First-principles data

When Pd3 Ru3 V2 (Pmmm, orthorhombic) is calculated with DFT (r2SCAN), the permittivity at 633 nm (ε1) is -14 and the permittivity at 633 nm (ε2) is 52. When Au1 Cu1 Sn2 Y2 (Pm, monoclinic) is calculated with DFT (r2SCAN), the resistivity times mean free path along worst axis is 177 ×10⁻¹⁶ Ω m². We ran r²SCAN+rVV10 shifted to the HSE06 gap on Cl5 Cs2 Mg1 Rb1 (Immm, orthorhombic) and found that its refractive index at 589 nm (along a) is 1.64, its refractive index at 589 nm (along b) is 1.63 and its refractive index at 589 nm (along c) is 1.65. When B3 F1 O10 Pb6 (Pbcm, orthorhombic) is calculated with DFT (r2SCAN), the nearest neighbours (B–O) is 1.36 Å, the nearest neighbours (Pb–O) is 2.25 Å and the nearest neighbours (Pb–F) is 2.39 Å. We ran DFT (r2SCAN) on La3Ag4Sn2 (C2/m) and found that its shear modulus is 29.4 GPa, its Young's modulus is 75.7 GPa, its Poisson ratio is 0.29, its density is 7.58 g/cm³, its hydrostatic bulk modulus is 53.7 GPa and its universal anisotropy index is 0.60. When Ru3 Th1 Y2 (P$\bar{3}$m1, trigonal) is calculated with DFT (r2SCAN), the resistivity times mean free path along worst axis is 14.8 ×10⁻¹⁶ Ω m². We ran DFT (r2SCAN) on Rb3PbIn3O8 (R-3m) and found that its r2SCAN gap without the coupling is 2.16 eV. We ran DFT (r2SCAN) on Fe4 Hf5 In1 (P4/mmm, tetragonal) and found that its volume is 17 Å³ per atom. When Au2 Mg2 Zn1 (P4/mbm, tetragonal) is calculated with DFT (r2SCAN), the states at Fermi level with spin-orbit coupling is 0.31 per eV per atom. We ran r²SCAN+rVV10 on Ag3 Au1 I8 (C2/m, monoclinic) and found that its volume is 34 Å³ per atom. When C$_{17}$H$_{11}$NO$_4$ (P$\bar{1}$, triclinic) is calculated with r²SCAN+rVV10, the electron density of states mass is 16 m_e, the effective density of conduction states at 300 K is 1.6e+21 per cm³, the distance to the next conduction band is 0.01 eV, the hole mass is 5.4 m_e, the hole density of states mass is 8.2 m_e and the effective density of valence states at 300 K is 5.9e+20 per cm³. We ran DFT (r2SCAN) on Ag2 Au1 Ba1 Zn1 (Imm2, orthorhombic) and found that its wavelength (dip in reflectance) is 510 nm and its reflectance (dip in reflectance) is 61 %.